Simulation summary

| Compound | Case | Theory | Remark | Result |
|---|---|---|---|---|
| α-cristobalite SiO2(101) with a single-silanol density of 4.9 nm⁻² | reaction O-BCl2* + H2O2 → O-BCl(OOH)* + HCl (co-reactant's ligand exchange; following O-H* + BCl3 → O-BCl2* + HCl; the grafted B is bonded to one O of the surface), slab area 1.63 nm² per cell | rev-vdW-DF2//r²SCAN+rVV10 | not checked against measurements | energy change on reactant adsorption (adsorbed minus separated) -0.80 eV; E(separated products) − E(separated reactants) -0.42 eV; overall reaction energy at the most favourable site found (isolated reactants → isolated products) -0.72 eV; energy of the adsorbed products relative to the separated reactants, prior to desorption -0.92 eV; desorption energy of the gas-phase product 0.49 eV |
| clean Ge(111)-2×2 adatom surface | reaction GeH3CH3(g) → GeH2CH3* + H* (dissociative adsorption; GeH2CH3 goes to the Ge rest atom and H to the Ge adatom) at an adatom and the nearest rest atom (bare Ge and bare Ge), periodic surface cell, 1.66 nm² | RPBE//r²SCAN+rVV10 | not checked against measurements | energy of adsorption before reaction, with negative values for bound states 0.18 eV; ΔE_rxn from the separated reactants to the product -0.30 eV |